DFT results

r2SCAN+rVV10 gives the reaction Al-O-H* + Sn(NMe2)4 → Al-O-Sn(NMe2)3* + HNMe2 (next cycle's ligand exchange; following O-H* + AlMe3 → O-AlMe2* + CH4 and then O-AlMe2* + H2O → O-AlMe(OH)* + CH4 and then O-AlMe(OH)* + H2O → O-Al(OH)2* + CH4; the grafted Al is bonded to one O and one OH of the surface) on OH-terminated α-cristobalite SiO2(101) with 4.9 OH nm⁻² as single silanols (1.63 nm² surface cell) (remark: the starting surface has a lower form) an energy of the slab's highest occupied state with respect to vacuum prior to reaction of -7.56 eV, an E_LUMO − E_vac of the slab before reaction of -1.39 eV and a surface-normal dipole of the simulation cell at the TS minus that of the surface before reaction (positive outwards) of 0.82 e Å.